Ba-Sn-Bi compound Ba2SnBi2 [P4/mbm, No. 127] / rev-vdW-DF2 / density of states within about 0.4 eV of the Fermi level: 0.486 states/eV per atom
CuAl2-type iron digermanide, Os_Fe, sublattice concentration 1/8 / HSE03 / density of states within about 0.4 eV of the Fermi level: 0.246 states/eV per atom / spin polarisation near the Fermi level: 29.03 % / net spin moment of the cell: 16.34 μB / largest spin moment on one atom: 2.933 μB
hcp Rb [P63/mmc] / LDA / density of states within about 0.4 eV of the Fermi level: 0.752 states/eV per atom
Ag-Cu-Al compound Ag2CuAl [P2/m, No. 10] / HSE03 / density of states within about 0.4 eV of the Fermi level: 0.245 states/eV per atom
GaGeSb [P-3m1], Si substituting for Ge, 1 in 8 / PBEsol / density of states within about 0.4 eV of the Fermi level: 0.102 states/eV per atom
Ag-In-Ga-Sn compound Ag7In2Ga2Sn [Cmmm, No. 65] / r2SCAN / density of states within about 0.4 eV of the Fermi level: 0.294 states/eV per atom
Ta-V compound Ta4V3 [P6/mmm, No. 191], v_Ta^× (15-fold site), 28-atom simulation cell / rev-vdW-DF2 / density of states within about 0.4 eV of the Fermi level: 1.151 states/eV per atom
Ir-Rh compound IrRh [R-3m, No. 166], C_i^×, 32-atom simulation cell / LDA / density of states within about 0.4 eV of the Fermi level: 1.157 states/eV per atom
Mg-Zn-Ga compound MgZnGa6 [P4/mmm, No. 123], H_i^×, 32-atom simulation cell / AM05 / density of states within about 0.4 eV of the Fermi level: 0.346 states/eV per atom
tantalum niobium molybdenum phosphide TaNbMo2P4 [P3m1, No. 156], Cl_P (site 3 of 8), doped with 12.5% chlorine / N12-SX / density of states within about 0.4 eV of the Fermi level: 0.338 states/eV per atom
RuB2 [Pmmn], Y substituting for Ru, 1 in 8 / TM / density of states within about 0.4 eV of the Fermi level: 0.299 states/eV per atom
rubidium titanium fluoride Rb2TiF5 [P4/mmm, No. 123] / LDA / density of states within about 0.4 eV of the Fermi level: 0.398 states/eV per atom / spin polarisation near the Fermi level: 95.24 % / largest spin moment on one atom: 0.867 μB
La2NiCuSi4 [Amm2], neutral Si-on-Ni antisite, 32-atom cell / r2SCAN / density of states within about 0.4 eV of the Fermi level: 0.283 states/eV per atom
Ba2CuO3 [Immm], Pd substituting for Cu, 1 in 5 / HSE06 / density of states within about 0.4 eV of the Fermi level: 0.051 states/eV per atom
Mg-Pd-Zn compound MgPd5Zn2 [I4/mmm, No. 139] / HSE12s / density of states within about 0.4 eV of the Fermi level: 0.171 states/eV per atom
Pd-Au compound Pd3Au13 [Amm2, No. 38], V_Pd^× (next to 11 Au and 1 Pd), 32-atom simulation cell / HSE06 / density of states within about 0.4 eV of the Fermi level: 0.231 states/eV per atom
iron copper sulfide FeCu4S4 [I-42m, No. 121] / r2SCAN / density of states within about 0.4 eV of the Fermi level: 0.353 states/eV per atom / spin polarisation near the Fermi level: 61.91 % / largest spin moment on one atom: 3.273 μB
lanthanum gold silver germanide La2Au4AgGe3 [P-4m2, No. 115] / MVS / density of states within about 0.4 eV of the Fermi level: 0.391 states/eV per atom
lanthanum nickel copper silicide La2NiCu3Si4 [P-4m2, No. 115] / SOGGA11 / density of states within about 0.4 eV of the Fermi level: 0.384 states/eV per atom
WV2SiGe5 [P1, No. 1] / PBEsol / density of states within about 0.4 eV of the Fermi level: 0.453 states/eV per atom / energy of mixing from V2WSi6 and V2WGe6 in the C222 structure: 15.37 meV/atom
Ca-Au-Ag compound Ca2Au3Ag [Fmmm, No. 69] / r2SCAN / density of states within about 0.4 eV of the Fermi level: 0.331 states/eV per atom
TiMoS4 [P-6m2], Nb substituting for Ti, 11.1% Nb / LDA / density of states within about 0.4 eV of the Fermi level: 0.310 states/eV per atom
Sc-Ir-Pd-Zn compound Sc4Ir2PdZn [R-3m, No. 166], Pd_Zn^×, 32-atom simulation cell / r²SCAN+SOC / density of states within about 0.4 eV of the Fermi level: 0.487 states/eV per atom
Ca-Zn-Ga-Al compound Ca2Zn3Ga4Al [P-4m2, No. 115] / PBEsol (remark: doubtful) / density of states within about 0.4 eV of the Fermi level: 0.296 states/eV per atom
LaPtGaN [P4/nmm] / HSE06 / density of states within about 0.4 eV of the Fermi level: 0.264 states/eV per atom
Y-Ag-Al compound YAg2Al2 [Fmmm, No. 69] / r²SCAN+D3(BJ)-ATM / density of states within about 0.4 eV of the Fermi level: 0.454 states/eV per atom
Hf-Co-Al compound HfCoAl [P31m, No. 157] / r2SCAN / density of states within about 0.4 eV of the Fermi level: 0.650 states/eV per atom
D03 GaFe3 [Fm-3m, No. 225] / LDA / density of states within about 0.4 eV of the Fermi level: 1.092 states/eV per atom / spin polarisation near the Fermi level: -6.54 % / largest spin moment on one atom: 2.309 μB; vs experiment: ordered moment 1.5 μB (for Fe, 298 K, site A)
Nb-Pd compound Nb8Pd [I4/mmm, No. 139], V_Nb^× (8-fold site), 27-atom simulation cell / HSE06 / density of states within about 0.4 eV of the Fermi level: 0.783 states/eV per atom
cobalt zinc tin oxide CoZnSnO4 [Imma, No. 74] / r2SCAN / density of states within about 0.4 eV of the Fermi level: 0.098 states/eV per atom / spin polarisation near the Fermi level: -94.98 % / largest spin moment on one atom: 2.625 μB
Al2B2Sb3As [Cm, No. 8] / v2-sregTM / density of states within about 0.4 eV of the Fermi level: 0.105 states/eV per atom
Ti-Co-Al compound TiCoAl [P63/mmc, No. 194] / v2-sregTM (remark: doubtful: the average over energy may be far from the value at the Fermi level itself, and can even change the other way) / density of states within about 0.4 eV of the Fermi level: 0.373 states/eV per atom